DFT results

## tetragonal RuIrO₄ (P4̄2₁m), +3% biaxial strain in the (110) plane, other dimensions held
GGA-PBEsol results
average DOS within approximately ±0.4 eV of the Fermi level: 0.528 states/eV per atom
strain energy per atom: 41.68 meV atom⁻¹
average in-plane stress (tensile positive): 20.15 GPa

## rhombohedral Ti₃Mo₃Co₇ (R3m), +1.5% biaxial strain in the (11-20) plane
LDA results
average DOS within approximately ±0.4 eV of the Fermi level: 1.426 states/eV per atom

## monoclinic W₃MoSi₈ (P2/m), +1.5% biaxial strain in the (010) plane
GGA-PBEsol results
average DOS within approximately ±0.4 eV of the Fermi level: 0.145 states/eV per atom
strain energy per atom: 10.38 meV atom⁻¹
average in-plane stress (tensile positive): 8.041 GPa

## rhombohedral PtCo (R3̄m), on the lattice of RuCo
optB86b-vdW results
average DOS within approximately ±0.4 eV of the Fermi level: 1.426 states/eV per atom
largest atomic spin magnetic moment: 1.655 μ_B
expt.: unstrained PtCo (CuAuI type, P4/mmm): ordered moment 1.6 μB (for Co, atomically ordered)

## hexagonal MnPdGe (P6̄2m), spins ferromagnetic
WC results
average DOS within approximately ±0.4 eV of the Fermi level: 0.419 states/eV per atom
spin polarisation in the vicinity of the Fermi level: -37.98 %
largest atomic spin magnetic moment: 3.615 μ_B

## TiMo3CN3 (P3m1)
GGA-PBE results
average DOS within approximately ±0.4 eV of the Fermi level: 0.459 states/eV per atom

## HfTa2NbO8 (Imm2), -1% uniaxial strain along [010]
GGA-PBEsol results
average DOS within approximately ±0.4 eV of the Fermi level: 0.380 states/eV per atom
strain energy per atom: 1.400 meV atom⁻¹
σ_uniaxial (tensile > 0): -3.784 GPa

## rhombohedral Sn₃Ge₃P₈ (R3̄m)
GGA-PBEsol results
average DOS within approximately ±0.4 eV of the Fermi level: 0.501 states/eV per atom

## rhombohedral TiZr₂Al (R3̄m), +0.8% uniaxial strain along [11-20]
GGA-PBE results
average DOS within approximately ±0.4 eV of the Fermi level: 1.005 states/eV per atom
largest atomic spin magnetic moment: 1.217 μ_B
strain energy per atom: 0.241 meV atom⁻¹
σ_uniaxial (tensile > 0): 0.559 GPa

## rhombohedral HfZr₂CrF₁₂ (R3̄m)
GGA-PBE results
average DOS within approximately ±0.4 eV of the Fermi level: 0.565 states/eV per atom
spin polarisation in the vicinity of the Fermi level: 29.24 %
largest atomic spin magnetic moment: 4.012 μ_B

## monoclinic Co₄GeSi₃ (P2₁)
LDA results
average DOS within approximately ±0.4 eV of the Fermi level: 0.626 states/eV per atom

## monoclinic NbWSe₄ (C2/m)
PBE+D3(BJ) results
remark: doubtful
average DOS within approximately ±0.4 eV of the Fermi level: 0.459 states/eV per atom

## rhombohedral CoNi₄Si₁₀ (R3̄m)
r²SCAN results
average DOS within approximately ±0.4 eV of the Fermi level: 0.213 states/eV per atom

## orthorhombic Co₂Al₁₃Cd (Amm2), +0.5% biaxial strain in the (001) plane
GGA-PBE results
average DOS within approximately ±0.4 eV of the Fermi level: 0.436 states/eV per atom
strain energy per atom: 0.421 meV atom⁻¹
average in-plane stress (tensile positive): 0.709 GPa

## hexagonal Mo₃ReS₈ (P6̄m2), at 1.5 GPa
PBE+D3(BJ) results
average DOS within approximately ±0.4 eV of the Fermi level: 0.247 states/eV per atom

## monoclinic Nb₂W₂SSe₇ (Pm), +2% biaxial strain in the (001) plane
r2SCAN+rVV10 results
average DOS within approximately ±0.4 eV of the Fermi level: 0.411 states/eV per atom

## Lu2Bi2AsCl (P3m1)
LDA+SOC results
average DOS within approximately ±0.4 eV of the Fermi level: 0.673 states/eV per atom

## orthorhombic Nb₂CN (Pmmm)
WC results
average DOS within approximately ±0.4 eV of the Fermi level: 0.425 states/eV per atom

## trigonal Ta₂Sn₂S₆TeSe (P3m1)
rVV10 results
average DOS within approximately ±0.4 eV of the Fermi level: 0.371 states/eV per atom

## orthorhombic HfZrTi₂Si₈ (C222), +2.4% shear strain between [100] and [001]
GGA-PBEsol results
average DOS within approximately ±0.4 eV of the Fermi level: 0.342 states/eV per atom
strain energy per atom: 2.904 meV atom⁻¹
shearing stress: 2.585 GPa

## trigonal As₂AlB₃N₆ (P3m1)
GGA-PBE results
average DOS within approximately ±0.4 eV of the Fermi level: 0.176 states/eV per atom

## rhombohedral AuCuSn₂ (R3), +2% biaxial strain in the (0001) plane
LAK results
average DOS within approximately ±0.4 eV of the Fermi level: 0.339 states/eV per atom

## trigonal NaLiGe₄O₆ (P3̄m1)
r²SCAN results
remark: doubtful
average DOS within approximately ±0.4 eV of the Fermi level: 0.314 states/eV per atom

## rhombohedral Sb (R-3m)
vdW-DF-C09 results
remark: doubtful
average DOS within approximately ±0.4 eV of the Fermi level: 0.173 states/eV per atom